[HSE06] Si2N2O on Si(001), N atom (bonded to 1 H at 1.02 Å and 2 Si at 1.75 Å; 4.6 Å from the defect's centre; 4.6 Å into the amorphous Si2N2O from the other interface) at an O vacancy (charge 0; 2.8 Å into the amorphous Si2N2O from the interface) in a stack (remark: one small model of the interface): nitrogen partial atomic charge (IAO scheme, ground state) = -1.02 e
[HSE06] Al₂SiO₅/GaN(0001), N atom (bonded to 1 Ge at 1.90 Å and 3 Ga at 1.98 to 2.00 Å; bonded to the added Ge; 1.5 Å into the GaN from the interface at the Ga face (0001) of GaN) at a Ga dangling bond (backed by three N) with Ge in place of the Ga (charge +1; spin moment 1 μB; 0.9 Å into the GaN from the interface at the Ga face (0001) of GaN) in a stack (remark: one small model of the interface): nitrogen partial atomic charge (IAO scheme, ground state) = -0.84 e
[HSE06] amorphous HfO₂/amorphous In₃GaZn₂O₈ heterostructure, added N atom (bonded to 1 H at 1.01 Å, 1 Ga at 1.87 Å, 1 Zn at 1.91 Å and 1 Hf at 2.17 Å; 0.6 Å into the amorphous In3GaZn2O8 from the interface) at N on O's site with added H (charge 0; 0.9 Å into the amorphous In3GaZn2O8 from the interface) in a stack (remark: one small model of the interface): nitrogen partial atomic charge (IAO scheme, ground state) = -1.11 e
[HSE06] SiO₂ on the polar planes of GaN, N atom (bonded to 3 Ga at 1.93 to 1.98 Å and 1 Ge at 1.99 Å; bonded to the added Ge; 1.4 Å into the GaN from the interface at the Ga face (0001) of GaN) at a Ga dangling bond (backed by three N) with Ge in place of the Ga (charge 0; 0.4 Å into the GaN from the interface at the Ga face (0001) of GaN) in a stack (remark: one small model of the interface): nitrogen partial atomic charge (IAO scheme, ground state) = -0.85 e
[HSE06] amorphous HfO₂/amorphous In₂O₃ heterostructure, added N atom (bonded to 2 O at 1.22 to 1.24 Å and 1 Hf at 2.29 Å; 0.7 Å into the amorphous In2O3 from the interface) at an O vacancy with 2 N in place of 2 O beside it (charge +6; 0.7 Å into the amorphous In2O3 from the interface) in a stack (remark: one small model of the interface; includes a wider rearrangement of the stack; an unsure alignment; atoms move off their sites; the defect has rebonded away from its first site): nitrogen partial atomic charge (IAO scheme, ground state) = 0.37 e
[HSE06] HfO₂/SiO₂ gate stack on Si₀.₇₅Ge₀.₂₅(001) biaxially strained to Si, added N atom (bonded to 3 Si at 1.81 to 1.84 Å; 2.6 Å into the Si0.75Ge0.25 from the Si0.75Ge0.25/SiO2 interface at the channel's upper face) at N on Si's site with added H (charge 0; 3.2 Å into the Si0.75Ge0.25 from the Si0.75Ge0.25/SiO2 interface at the channel's upper face) in a stack (remark: one small model of the interface; the alloy is an ordered stand-in): nitrogen partial atomic charge (IAO scheme, ground state) = -0.96 e